{"compound": "Ni(CH₂CHCH) adsorbate on the NiAl(110) slab with mixed Al–Ni termination and a pre-existing adlayer of 6.4 Al(CH₃) units per nm²", "system": "surface cell area 0.94 nm²", "method": "rev-vdW-DF2", "remark": "the layer rearranges into a higher form than its reference, and a lower one may exist; an adsorbed state may be short-lived", "shortest bond from adsorbate Ni to surface Al [Å]": 2.25, "shortest bond from adsorbate Ni to surface Ni [Å]": 2.70}